DFT results

crystal; space group; system; functional; remark; result
Ti4RuAg intermetallic; P4/mmm; (110) face, 6.4 Å thick; HSEsol; doubtful: it includes the strain energy of another functional's geometry; surface energy 2.39 J/m2
Mo4Pt3Ag intermetallic; Cmm2; neutral N interstitial, 32-atom supercell, referenced to the pure elements; MACE-MPA-0 (machine-learned potential); -; formation energy -0.16 eV
δ-WN; P-6m2; -; DFT-r2SCAN; -; density of states within about 0.4 eV of the Fermi level 0.504 states/eV per atom
Nb3S4 (niobium sulfide); P6_3/m; Ga atom occupying a Nb lattice site, 1 in every 12 substituted; GFN1-xTB (tight binding); -; density of states within about 0.4 eV of the Fermi level 0.894 states/eV per atom
YSc7N8 (yttrium scandium nitride); Fm-3m; neutral Sc vacancy (site 1 of 2), simulation box of 32 atoms; DFT-HSE06; doubtful: the run may have ended in a false, metastable or unconverged electronic or spin state; "net spin moment of the cell 0.500 μB; largest spin moment on one atom 0.111 μB"
Ba2Bi2Se5 (barium bismuth selenide); P-3m1; As atom occupying a Se lattice site (next to 3 Bi), 1 in every 20 substituted; r²SCAN+D3(BJ); -; "lattice constant a 4.385 Å; lattice constant c 17.18 Å; mean distance from the doped site to its 3 nearest neighbours 2.888 Å; change in volume per atom -0.228 %"
CoSn2; I4/mcm; -; vdW-DF-C09; doubtful: it includes the strain energy of another functional's geometry; formation energy -0.07 eV/atom
In3Ga3As4Sb2; Pm; Te substituting for As (site 4 of 4), 1 in 8; DFT (LDA); -; calculated gap between filled and empty levels 0.000 eV
Ru2CoAg intermetallic; P3m1; (11-20) face, 6.7 Å thick; DFT-r2SCAN; -; net magnetic moment 0.69 μB/atom
Ba2Sr3Al5Sn intermetallic; P-6m2; -; DFT-r2SCAN; -; "lattice constant a 5.925 Å; lattice constant c 10.95 Å"
SrPbTa2O7; C2; -; DFT-r2SCAN; -; mean electron effective mass 1.01 m_e
Ta4MoS3Se7; R3m; neutral S vacancy (site 3 of 3), 45-atom cell; rVV10; -; density of states within about 0.4 eV of the Fermi level 0.541 states/eV per atom
Pd7Ag2; -; (10-11) film, about 11 Å thick ({311} on the underlying cubic axes), with Cd for the outermost Ag; DFT-HSE06; -; density of states within about 0.2 eV of the Fermi level 0.784 states/eV per atom
CrPd5P; P4/mmm; neutral P-on-Cr antisite, 28-atom cell; HISS; -; "density of states within about 0.4 eV of the Fermi level 0.245 states/eV per atom; spin polarisation near the Fermi level 32.55 %; net spin moment of the cell 12 μB; largest spin moment on one atom 3.981 μB"
La2AuIn8 intermetallic; P4/mmm; Pd atom occupying an Au lattice site, 1 in every 4 substituted; MACE-MPA-0 (machine-learned potential); -; substitution energy -0.84 eV
YRhNiB2C; I-4m2; neutral C interstitial, 30-atom cell, from the pure elements; DFT-r2SCAN; -; formation energy 2.47 eV
orthorhombic ZnGeN2; Pna21; Cu substituting for Zn, 1 in 8; DFT-HSE06; -; "calculated gap between filled and empty levels 1.994 eV; net spin moment of the cell 1 μB; largest spin moment on one atom 0.692 μB"
Cd4Zn3S4Se3; R3m; P atom occupying a S lattice site (site 3 of 4), 1 in every 12 substituted; B3PW91; -; calculated gap between filled and empty levels 0.000 eV
In2Ga4Te5Se; -; two-dimensional (2D) nanosheet; DFT (LDA); doubtful; ionization energy 5.29 eV
CoIn5 intermetallic; I4/mcm; (100) face, 6.9 Å thick; DFT-HSE06; -; work function 4.03 eV
Ru9Zn7Sb8 (ruthenium zinc antimonide); Fm-3m; Ge atom occupying a Sb lattice site (4-fold site), 1 in every 8 substituted; DFT-HSE06; -; density of states within about 0.4 eV of the Fermi level 0.515 states/eV per atom
RbCo2Se2 (rubidium cobalt selenide); I4/mmm; -; HSE12s; -; net magnetic moment 1.00 μB/atom
Sc4GeTe4; C2/m; Bi atom occupying a Te lattice site (4-fold site), 1 in every 24 substituted; PET-OMAD-S (machine-learned potential); -; substitution energy 1.87 eV
Zr4NbC4; I4/m; -; PET-OMat-S (machine-learned potential); without LO-TO splitting; highest zone-center phonon frequency 633 cm-1
Ba3Sr2Nb4O15 (barium strontium niobium oxide); P3m1; -; N12; doubtful; hole mass (harmonic mean over directions) 1.784 m_e
In2Al3GaP4As2; C2; -; DFT-HSE06; -; "mean distance from Al to its 4 nearest neighbours 2.414 Å; mean distance from Ga to its 4 nearest neighbours 2.401 Å"
Pd12Ag3Ga intermetallic; P4/mmm; Pt atom occupying an Ag lattice site (site 1 of 2), 1 in every 6 substituted; optPBE-vdW; doubtful: it includes the strain energy of another functional's geometry; substitution energy 0.00 eV
Zr2Ni4InGa intermetallic; P-3m1; -; PET-OMat-S (machine-learned potential); -; volume 15.5 Å³/atom
Zr4NiSi4 (zirconium nickel silicide); C2/m; neutral Zr vacancy (next to 3 Ni, 6 Si and 5 Zr), simulation box of 27 atoms; DFT-r2SCAN; doubtful: the average over energy may be far from the value at the Fermi level itself, and can even change the other way; density of states within about 0.4 eV of the Fermi level 0.452 states/eV per atom
Mg6RhBi2; P-62m; -; optB88-vdW; doubtful: it includes the strain energy of another functional's geometry; formation energy -0.31 eV/atom
Ge5Si9C2; Pmm2; neutral Ge vacancy (next to 2 C and 2 Si), simulation box of 32 atoms; r²SCAN+SOC; -; density of states within about 0.4 eV of the Fermi level 0.121 states/eV per atom
HfZrCu3; Cmcm; (010) surface, 12.6 Å film; DFT-r2SCAN; -; surface energy 1.85 J/m2